Simulation summary

KMgSb (potassium magnesium antimonide) (P4/nmm, #129), on the lattice of KMgBi | AM05 | softest optical mode frequency at q = 0 (negative if unstable) 72.78 cm-1
ordered Al0.25Ga0.75N (Pc, #7) | GFN1-xTB (tight binding) | mean atomic volume 12.8 A^3/atom
ZnSiN2 (P-6m2), at 1.5 GPa | r²SCAN+rVV10 | unit-cell parameter a 3.149 Å | lattice constant c 5.353 Å | D_calc 4.388 g/cm^3 | average nearest-neighbor distance 1.818 Å | shortest bond length from Si to its first coordination sphere 1.818 Å | maximum distance from Si to its first-shell neighbors 1.818 Å
Au (Im-3m) | r²SCAN+rVV10 | average band velocity magnitude at EF 14.70 10⁵ m/s | elastic stiffness constant C11 153.8 GPa | elastic stiffness constant C12 163.3 GPa | elastic stiffness constant C44 60.73 GPa
hexagonal La2O3 (P-3m1), -0.75% biaxial strain in the (10-10) plane | DFT-PBEsol | energy difference ΔE with respect to the unstrained lattice 0.799 meV/atom | ⟨σ∥⟩ (tension positive) -0.967 GPa
beta-HgS | DFT-r2SCAN | Hill shear modulus 13.85 GPa | VRH Young's modulus 38.48 GPa | elastic stiffness constant C11 66.99 GPa | elastic stiffness constant C12 53.08 GPa | elastic stiffness constant C44 21.91 GPa | Poisson's ratio (Voigt–Reuss–Hill average) 0.389; vs experimental value: C11 = 81.3 GPa (cubic), C12 = 62.2 GPa (cubic), C44 = 26.4 GPa (cubic)
ZrTaNbN3 (zirconium tantalum niobium nitride) (C2/c, #15) | DFT (LDA) | formation enthalpy -1.87 eV per atom
Al2CS (R3m, #160) | optB86b-vdW | mean atomic volume 15.5 A^3/atom